Computed values

According to PET-OMat-S (machine-learned potential), TiNi4Cu3 (I4/mmm) has an elastic constant C44 of 102.7 GPa, a Poisson's ratio (Hill average) of 0.328, a longitudinal speed of sound in a polycrystal of 5.561 km/s, a transverse speed of sound in a polycrystal of 2.816 km/s and an elastic Debye temperature of 414.7 K.
According to EAM (force field), Fe2Pt5Ni3 (P4/mmm) has an elastic constant C44 of 87.85 GPa, a Poisson's ratio (Hill average) of 0.381, a longitudinal speed of sound in a polycrystal of 4.156 km/s, a transverse speed of sound in a polycrystal of 1.824 km/s and an elastic Debye temperature of 262.9 K.
At the DFT (r2SCAN) level, Cs3AgO (P63/mmc) shows an elastic constant C44 of 1.95 GPa, a Poisson's ratio (Hill average) of 0.275, a longitudinal speed of sound in a polycrystal of 1.758 km/s, a transverse speed of sound in a polycrystal of 0.980 km/s and an elastic Debye temperature of 94.36 K.
At the SevenNet-l3i5 (machine-learned potential) level, Ho2PdZn (P4/mmm) shows an elastic constant C44 of 16.59 GPa, a Poisson's ratio (Hill average) of 0.389, a longitudinal speed of sound in a polycrystal of 3.326 km/s, a transverse speed of sound in a polycrystal of 1.420 km/s and an elastic Debye temperature of 170.5 K.
At the MACE-MPA-0+D3(BJ) (machine-learned potential) level, tetragonal GaIr2Nb2Sb (I-42d) shows an elastic constant C44 of 67.12 GPa, a highest zone-centre vibration of the computed cell of 217.1 cm⁻¹, a Poisson's ratio (Hill average) of 0.341, a longitudinal speed of sound in a polycrystal of 4.951 km/s, a transverse speed of sound in a polycrystal of 2.435 km/s and an elastic Debye temperature of 304.8 K.
According to DFT (r2SCAN), delafossite AgInO2 (R-3m) has an elastic constant C44 of 9.65 GPa and a Poisson's ratio (Hill average) of 0.385.
According to PET-MAD-S 1.6 (machine-learned potential), tetragonal Ga2SeS4 (I4/m) has an elastic constant C44 of 20.31 GPa, a highest zone-centre vibration of the computed cell of 401.5 cm⁻¹, a Poisson's ratio (Hill average) of 0.145, a longitudinal speed of sound in a polycrystal of 4.080 km/s, a transverse speed of sound in a polycrystal of 2.628 km/s and an elastic Debye temperature of 305.2 K.
At the MACE-MPA-0 (machine-learned potential) level, tetragonal Sn6InRh4 (I-42m) shows an elastic constant C44 of 44.78 GPa, a Poisson's ratio (Hill average) of 0.320, a longitudinal speed of sound in a polycrystal of 4.358 km/s, a transverse speed of sound in a polycrystal of 2.244 km/s and an elastic Debye temperature of 269.6 K.
At the DFT (PBEsol) level, Ge5C3 (I-42m) shows an elastic constant C44 of 132.8 GPa, a highest zone-centre vibration of the computed cell of 656.6 cm⁻¹, a Poisson's ratio (Hill average) of 0.200, a Vickers hardness (empirical estimate) of 15.96 GPa, a longitudinal speed of sound in a polycrystal of 6.970 km/s and a transverse speed of sound in a polycrystal of 4.267 km/s.
At the PET-OMat-S (machine-learned potential) level, trigonal Pt2Nb3Ti4 (P-3m1) shows an elastic constant C44 of 75.98 GPa, a Poisson's ratio (Hill average) of 0.320, a longitudinal speed of sound in a polycrystal of 5.153 km/s, a transverse speed of sound in a polycrystal of 2.651 km/s and an elastic Debye temperature of 347.5 K.
At the MACE-MPA-0 (machine-learned potential) level, ScCo2Sn (P4/mmm) shows an elastic constant C44 of 54.78 GPa, a Poisson's ratio (Hill average) of 0.297, a longitudinal speed of sound in a polycrystal of 4.935 km/s, a transverse speed of sound in a polycrystal of 2.651 km/s and an elastic Debye temperature of 358.2 K.
According to PET-OMAD-S (machine-learned potential), K2CdSiTe4 (I-42m) has an elastic constant C44 of 6.71 GPa, a Poisson's ratio (Hill average) of 0.278, a longitudinal speed of sound in a polycrystal of 2.587 km/s, a transverse speed of sound in a polycrystal of 1.435 km/s and an elastic Debye temperature of 150.1 K.
At the DFT (PBEsol) level, hexagonal PtBaTe (P6_3/mmc) shows an elastic constant C44 of 26.98 GPa, a Poisson's ratio (Hill average) of 0.309, a longitudinal speed of sound in a polycrystal of 3.359 km/s, a transverse speed of sound in a polycrystal of 1.767 km/s and an elastic Debye temperature of 193.5 K.
At the PET-OMAD-S (machine-learned potential) level, trigonal HfTi2CN2 (P-3m1) shows an elastic constant C44 of 191.5 GPa and a Poisson's ratio (Hill average) of 0.223.
At the PET-OMat-S (machine-learned potential) level, tetragonal ZnCu4La5 (P4/mmm) shows an elastic constant C44 of 21.19 GPa, a Poisson's ratio (Hill average) of 0.331, a longitudinal speed of sound in a polycrystal of 3.365 km/s, a transverse speed of sound in a polycrystal of 1.692 km/s and an elastic Debye temperature of 193.4 K.
According to SevenNet-0 (machine-learned potential), rhombohedral CrNaSe2 (R3m) has an elastic constant C44 of 16.67 GPa, a Poisson's ratio (Hill average) of 0.302, a longitudinal speed of sound in a polycrystal of 4.080 km/s, a transverse speed of sound in a polycrystal of 2.172 km/s and an elastic Debye temperature of 261.1 K.
At the SevenNet-0 (machine-learned potential) level, tetragonal Pd4Pt4Fe (I4/mmm) shows an elastic constant C44 of 71.16 GPa, a Poisson's ratio (Hill average) of 0.377, a longitudinal speed of sound in a polycrystal of 3.831 km/s, a transverse speed of sound in a polycrystal of 1.702 km/s and an elastic Debye temperature of 231.1 K.
At the SevenNet-l3i5 (machine-learned potential) level, tetragonal In4CuAu (P4/mmm) shows an elastic constant C44 of 11.46 GPa, a Poisson's ratio (Hill average) of 0.398, a longitudinal speed of sound in a polycrystal of 2.926 km/s, a transverse speed of sound in a polycrystal of 1.205 km/s and an elastic Debye temperature of 141.8 K.
According to PET-OMAD-S (machine-learned potential), AuInSb (P3m1) has an elastic constant C44 of 25.31 GPa, a Poisson's ratio (Hill average) of 0.436, a longitudinal speed of sound in a polycrystal of 2.644 km/s, a transverse speed of sound in a polycrystal of 0.892 km/s and an elastic Debye temperature of 104.5 K.
According to MACE-MPA-0 (machine-learned potential), tetragonal Li3PO4 (lithium phosphate) (I-42m) has an elastic constant C44 of 59.79 GPa, a Poisson's ratio (Hill average) of 0.248, a longitudinal speed of sound in a polycrystal of 7.261 km/s, a transverse speed of sound in a polycrystal of 4.204 km/s and an elastic Debye temperature of 641.7 K.
According to DFT (PBEsol), tetragonal Mg2SeTe (I-42d) has an elastic constant C44 of 19.36 GPa, a Poisson's ratio (Hill average) of 0.357, a longitudinal speed of sound in a polycrystal of 4.074 km/s, a transverse speed of sound in a polycrystal of 1.919 km/s and an elastic Debye temperature of 208.0 K.
According to EAM (force field), tetragonal Ni4Pt5Co4 (I4/m) has an elastic constant C44 of 83.98 GPa, a Poisson's ratio (Hill average) of 0.375, a longitudinal speed of sound in a polycrystal of 4.279 km/s, a transverse speed of sound in a polycrystal of 1.913 km/s and an elastic Debye temperature of 278.3 K.
According to PET-OMat-S (machine-learned potential), tetragonal Ga4Cu4Sr (I4/m) has an elastic constant C44 of 17.05 GPa and a Poisson's ratio (Hill average) of 0.342.
At the EAM (force field) level, tetragonal Co8Ta (I4/mmm) shows an elastic constant C44 of 102.5 GPa, a Poisson's ratio (Hill average) of 0.339, a longitudinal speed of sound in a polycrystal of 5.200 km/s, a transverse speed of sound in a polycrystal of 2.566 km/s and an elastic Debye temperature of 377.1 K.